Computed values

When As2S2Se (space group R-3m) is calculated with r2SCAN+rVV10+SOC, the reciprocal of the direction-averaged inverse hole effective mass is 0.444 mₑ.
When CaMg3Sb2N6 (space group P1) is calculated with DFT (PBEsol) (remark: doubtful), the reciprocal of the direction-averaged inverse hole effective mass is 0.555 mₑ.
We ran r2SCAN+D3(BJ) on ordered Rb0.5K0.5Sr0.75Ca0.25Bi (space group Fmm2) (remark: doubtful) and found that its reciprocal of the direction-averaged inverse hole effective mass is 1.056 mₑ.
When BaCaZnSb2 (space group Cmc21) is calculated with DFT (r2SCAN), the reciprocal of the direction-averaged inverse hole effective mass is 0.324 mₑ.
We ran LAK on MgAl2Te4 (space group I-4) and found that its reciprocal of the direction-averaged inverse hole effective mass is 0.446 mₑ.
When Zn3SeTe2 (space group P3m1) is calculated with DFT (r2SCAN), the reciprocal of the direction-averaged inverse hole effective mass is 0.242 mₑ.
We ran SCAN on PbZn3Se4 (space group R3m) and found that its reciprocal of the direction-averaged inverse hole effective mass is 0.542 mₑ.
We ran WC on KAlTe2 (space group C2) and found that its reciprocal of the direction-averaged inverse hole effective mass is 1.209 mₑ.
We ran AK13 on MgBeSe2 (space group I-42d) and found that its reciprocal of the direction-averaged inverse hole effective mass is 0.697 mₑ.
When ordered Ga0.25Al0.75As0.5Sb0.5 (space group P-4m2) is calculated with DFT (LDA), the reciprocal of the direction-averaged inverse hole effective mass is 0.139 mₑ.
When CaPbGa2O5 (space group Cm) is calculated with TM (remark: doubtful: the cell isn't fully relaxed), the reciprocal of the direction-averaged inverse hole effective mass is 1.335 mₑ and the Ca2Ga2O5–Pb2Ga2O5 mixing energy (Ima2 endmembers as reference) is 15.30 meV atom⁻¹.
When LiIrSe2 (space group P-3m1) is calculated with DFT (LDA), the reciprocal of the direction-averaged inverse hole effective mass is 0.508 mₑ, the Voigt–Reuss–Hill shear modulus is 44.17 GPa, the modulus of elasticity (Hill average) is 110.1 GPa, the elastic constant C11 is 185.3 GPa and the elastic constant C12 is 62.58 GPa.